Within DD-PBE0 on HSE06 geometries, the tin–vacancy pair in diamond cubic Si (space group Fd-3m, no. 227) (charge +1, spin 1/2, about C2h symmetry, nucleus: Si with 4 Si at 2.36 to 2.39 Å, 3.92 Å from the atom with the most spin, mean of 2 alike) (remark: sensitive to the k-mesh) is found to have a net spin on the atom (in its Voronoi cell) of 0.014 electrons.